First-principles data

We ran MS2 on a neutral silicon vacancy (site 1 of 3) in ordered Ge₁.₅Si₁.₅N₄ (Cc) (calculated in a cell of 28 atoms) and found that its total spin magnetic moment of the cell is 2 μB and its highest spin magnetic moment among all atomic sites is 0.289 μB.
When a neutral selenium antisite on the molybdenum site (next to 6 S) in MoWS₃Se (P3m1) (calculated in a cell of 36 atoms) is calculated with PBE+D3(BJ), the total spin magnetic moment of the cell is 0.080 μB and the highest spin magnetic moment among all atomic sites is 0.028 μB.
We ran WC on C substituting for N (next to 3 Al and 1 Sc) in ScAlN2 (R3m) (1 in 14) and found that its total spin magnetic moment of the cell is 1 μB and its highest spin magnetic moment among all atomic sites is 0.684 μB.
When a neutral cesium vacancy (site 2 of 2) in Cs₂Mg₂Br₃I₃ (P6̄m2) (calculated in a cell of 30 atoms) is calculated with PBE+D3 (remark: doubtful: the moment doesn't fit the electron count, so bands are partly filled on this k-mesh), the total spin magnetic moment of the cell is 0.551 μB and the highest spin magnetic moment among all atomic sites is 0.063 μB.
We ran r2SCAN+rVV10 on a gallium atom occupying a nickel lattice site in ilmenite nickel titanium trioxide (R3̄) (on 1 of 8 sublattice sites) and found that its total spin magnetic moment of the cell is 13 μB and its highest spin magnetic moment among all atomic sites is 1.592 μB.
We ran DFT-PBE on a nitrogen atom occupying an oxygen lattice site (site 2 of 3) in ditantalum pentoxide (Ta₂O₅) (Cmmm) (5% N doping) and found that its total spin magnetic moment of the cell is 1 μB and its highest spin magnetic moment among all atomic sites is 0.515 μB.
We ran DFT-PBEsol on an antimony atom occupying a magnesium lattice site (next to 3 S and 1 Se) in ordered MgS₀.₅Se₀.₅ (R3m) (on 1 of 14 sublattice sites) and found that its total spin magnetic moment of the cell is 0.999 μB and its highest spin magnetic moment among all atomic sites is 0.256 μB.
When a lutetium atom occupying a barium lattice site in KBa₂AsBr₂ (Amm2) (on 1 of 8 sublattice sites) is calculated with DFT-PBEsol (remark: doubtful: the moment doesn't fit the electron count, so bands are partly filled on this k-mesh), the total spin magnetic moment of the cell is 0.661 μB and the highest spin magnetic moment among all atomic sites is 0.077 μB.
We ran DFT-PBEsol on a carbon atom occupying a nitrogen lattice site (site 2 of 8) in Sn₃GeSi₂N₈ (Pm) (6.25% C doping) (remark: doubtful) and found that its total spin magnetic moment of the cell is 0.500 μB and its highest spin magnetic moment among all atomic sites is 0.210 μB.
When a neutral lead antisite on the sulfur site in galena (lead monosulfide) (calculated in a cell of 54 atoms) is calculated with DFT-HSE06 (remark: doubtful), the total spin magnetic moment of the cell is 2 μB.
We ran DFT-r2SCAN on a neutral nitrogen vacancy in a sheet of aluminium nitride (AlN) (calculated in a cell of 32 atoms) and found that its total spin magnetic moment of the cell is 1 μB and its highest spin magnetic moment among all atomic sites is 0.028 μB.
When a neutral molybdenum vacancy (next to 3 S and 3 Te) in W₂Mo₂S₇Te (P3m1) (calculated in a cell of 36 atoms) is calculated with DFT-r2SCAN (remark: doubtful), the total spin magnetic moment of the cell is 0.320 μB and the highest spin magnetic moment among all atomic sites is 0.105 μB.
When a neutral cesium vacancy (site 2 of 2) in Cs₂Rb₂Cl₃Br (Pmm2) (32-atom simulation cell, +0.8% equibiaxial strain parallel to (100), a {110} plane of the underlying tetragonal lattice) is calculated with DFT-r2SCAN, the total spin magnetic moment of the cell is 0.997 μB and the highest spin magnetic moment among all atomic sites is 0.131 μB.
We ran optB88-vdW on P substituting for O (site 6 of 6) in InGa3O6 (Cm) (1 in 18) and found that its total spin magnetic moment of the cell is 1 μB and its highest spin magnetic moment among all atomic sites is 0.344 μB.
We ran DFT (LDA) on a titanium atom occupying an indium lattice site (site 4 of 4) in indium aluminum antimonide In₂AlSb₃ (Cm) (12.5% Ti doping) and found that its total spin magnetic moment of the cell is 1 μB and its highest spin magnetic moment among all atomic sites is 1.063 μB.
When a neutral antimony vacancy (site 1 of 6) in Sb₆SeTe₈ (P1) (calculated in a cell of 30 atoms) is calculated with DFT-PBE (remark: doubtful), the total spin magnetic moment of the cell is 0.284 μB and the highest spin magnetic moment among all atomic sites is 0.055 μB.